DFT results

We ran RPBE on the (112) surface of AgCu2AsTe4 [I-42m] (remark: relaxed again to a volume 9% larger than its try's) and found that its RPBE E$_{ad}$(OH) is 0.49 eV, its RPBE E$_{ad}$(OOH) is 3.78 eV and its OH adsorption energy minus OOH adsorption energy using the RPBE functional is -3.289 eV. When Y3Si6N11 [P4bm] is calculated with HSE06, the calculated direct gap E$_{g}$^dir is 4.34 eV and the calculated electronic band gap E$_{g}$ with SOC included is 4.31 eV. We ran r2SCAN on the monoclinic Ag$_{2}$CO$_{3}$ (10$\bar{1}$) surface and found that its E$_{surf}$ is 0.2 J/m². We ran r2SCAN on TaGa$_{2}$ [Cmcm, no. 63] and found that its atomic volume is 16 Å³/atom. We ran HSE06 on PbY2Te4 [Pnma] and found that its calculated E$_{g}$ is 1.8 eV. When Cu$_{4}$In$_{3}$AlSe$_{8}$ [P1, no. 1] is calculated with HSE06 with spin-orbit coupling where it matters, at 300 K, the m*$_{DOS}$,h (HSE06) is 0.98 m_e. We ran DD-RSH-CAM with spin-orbit coupling on CaTi$_{2}$SnO$_{6}$ [Amm2, no. 38] and found that its calculated E$_{g}$ is 3.8 eV. We ran r2SCAN on the Fe$_{3}$Ni$_{3}$B$_{2}$ (101) surface [P2$_{1}$, no. 4] and found that its E$_{surf}$ is 2.5 J/m². We ran DD-r²SCANH with spin-orbit coupling on Ti$_{4}$SnO$_{10}$ [P$\bar{1}$, no. 2] and found that its calculated E$_{g}$ is 3.8 eV. When Sn$_{2}$Ge$_{2}$O$_{7}$ [P$\bar{1}$, no. 2] is calculated with derived from a search for surface states (r²SCAN), the semi-local surface gap normalised to the bulk value, E$_{g}$,surf/E$_{g}$,bulk is 79 %. When the point defect As$_\text{i}$ in Sc$_{5}$S$_{7}$ [C2/m, no. 12] is calculated with r2SCAN, the As binding energy (one added atom) is -2.51 eV, the effective volume of one added arsenic atom is 30.3 Å^3 and the change in total magnetization of the cell upon insertion of one As atom is 0.00 μB. When CaZn$_{5}$ [P6/mmm, no. 191] is calculated with r²SCAN+rVV10, the shear modulus is 50 GPa and the Young's modulus E is 123 GPa. When the (103) surface of Zr4PdGa [I422] is calculated with r2SCAN, the E$_{surf}$ is 1.9 J/m². When the Cs$_{2}$SnSe$_{3}$ (11$\bar{2}$) surface [C2/m, no. 12] is calculated with r²SCAN+rVV10, the E$_{surf}$ is 0.3 J/m². When Ag$_{8}$Zn$_{3}$Sc$_{4}$VF$_{28}$ [P$\bar{1}$, no. 2] is calculated with r²SCANh (remark: the magnetic order is undecided), the magnetization M is 0.1 Bohr magnetons per atom. We ran HSE06 on ZnSnF$_{4}$ [Pnna, no. 52] and found that its calculated direct gap E$_{g}$^dir is 3.90 eV. When a dilute In solute in B20 CoSi is calculated with r2SCAN, the ΔH$_{sol}$(In) is 1.86 eV, the In solution enthalpy at saturation is 1.87 eV and the In impurity relaxation volume Ω$_{rel}$ is 9.9 Å^3. We ran r²SCAN+rVV10 on the Cs$_{2}$Pb$_{2}$Te$_{3}$ (021) surface [C2/c, no. 15] (remark: perhaps lowered by a distortion) and found that its E$_{surf}$ is 0.3 J/m². When TiV$_{2}$C$_{2}$ [Immm, no. 71] is calculated with PBEsol, the shear modulus is 149 GPa and the Young's modulus E is 364 GPa. When Zr$_{15}$NbO$_{32}$ [P1, no. 1] is calculated with r2SCAN, the shear modulus is 91 GPa and the Young's modulus E is 237 GPa. When spinel Y2MgS4 [Fd-3m] is calculated with derived from HSE06, and from the study of doping limits (r²SCAN, against HSE06's band edges), the width of the Fermi-level window between the doping limits is 2.67 eV. We ran r2SCAN on the Zr$_{6}$CO$_{2}$ (11$\bar{2}$1) surface [P$\bar{3}$1m, no. 162] and found that its work function is 3.5 eV. When HfCuSi2 [P4/nmm] (start: r²SCAN) is calculated with G₀W₀@r²SCAN, the quasiparticle renormalization factor Z at E$_{F}$ from G₀W₀ on top of r²SCAN is 0.73, the G0W0 band narrowing at the Fermi level (r2SCAN starting point) is 3 % and the G0W0 occupied bandwidth (r2SCAN starting point) is 12.09 eV. When the Sc$_{2}$GaAs (111) surface [Cmcm, no. 63] is calculated with r2SCAN (remark: on (111), with the saddle 0.01 eV below the gas), the kinetic barrier to dissociative adsorption of H$_{2}$ gas with the r2SCAN meta-GGA is 0 eV.